DFT results

## a bilayer of BiTeCl (Cl-Bi-Te from the bottom) on BiTeCl (Te-Bi-Cl from the bottom) in AbC AcB stacking, sites lettered from the bottom, anions in capitals
optB86b-vdW results
remark: not checked against measurements
electrostatic potential difference (vacuum above minus vacuum below): -44.2 mV
interlayer C-mode frequency (rigid-layer approximation): 15.0 cm-1
rigid-layer compressional mode frequency: 23.3 cm-1
electrostatic potential offset Δφ of the upper layer relative to the lower (averaged over atomic positions): -45.4 mV

## an antiparallel bilayer of GaSe-type AlSe on ZrS2 in AbC CbbC stacking, sites lettered from the bottom, anions in capitals, strained to a common lattice
rev-vdW-DF2 results
remark: not checked against measurements
electrostatic potential difference (vacuum above minus vacuum below): 207.1 mV

## AbbA AcB structure of the antiparallel (AP) bilayer with MgBr2 above GaSe, sites lettered from the bottom, anions in capitals, strained to a common lattice
rev-vdW-DF2 results
remark: not checked against measurements
electrostatic potential difference (vacuum above minus vacuum below): 47.0 mV

## bilayer of GaSe-type Ga2SSe (S-Ga-Ga-Se from the bottom) on ZrS2 in AbC CbbC stacking, sites lettered from the bottom, anions in capitals, strained to a common lattice
optB86b-vdW results
remark: not checked against measurements
electrostatic potential difference (vacuum above minus vacuum below): 421.7 mV

## a bilayer of ZrSSe (S-Zr-Se from the bottom) on ZrS2 in AbC CbA stacking, sites lettered from the bottom, anions in capitals, strained to a common lattice
HSE06-D3(BJ) on r2SCAN+rVV10 geometries results
remark: not checked against measurements
electrostatic potential difference (vacuum above minus vacuum below): -46.6 mV

## PtSe2-supported PtSSe layer (S-Pt-Se upward) in AbC CaB registry, sites lettered from the bottom, anions in capitals, strained to a common lattice
HSE06-D3(BJ) on r2SCAN+rVV10 geometries results
remark: not checked against measurements
electrostatic potential difference (vacuum above minus vacuum below): 726.3 mV

## parallel bilayer of GaSe-type InS on ZrSe2 midway between AbC AbbA and AbC BccB stacking, sites lettered from the bottom, anions in capitals, strained to a common lattice
optB86b-vdW results
remark: not checked against measurements
electrostatic potential difference (vacuum above minus vacuum below): -10.7 mV

## an antiparallel bilayer of MgBr2 in AbC AcB stacking, sites lettered from the bottom, anions in capitals
r2SCAN+rVV10 results
remark: not checked against measurements
electrostatic potential difference (vacuum above minus vacuum below): -4.8 mV
electrostatic potential offset Δφ of the upper layer relative to the lower (averaged over atomic positions): -4.3 mV
transferred electron density Δn (bottom layer → top layer): 0.04 ×10¹² cm⁻²